First-principles data

CaCuO2 (space group P4/mmm), Lu substituting for Ca, 1 in 8 | PBEsol+DMFT | largest long-lived d-shell local moment in the paramagnetic state: 0.135 μ_B | largest instantaneous d-shell magnetic moment: 0.723 μ_B
Zr<sub>3</sub>VTe<sub>8</sub> (space group R-3m, No. 166), 2D sheet, 1 layer | HSE06+D3(BJ) | density of states N(E) averaged over approximately E<sub>F</sub> ± 0.2 eV: 0.171 states/eV per atom | spin polarization near E<sub>F</sub>: 19.06 % | largest single-site spin moment (m<sub>max</sub>): 2.042 μ_B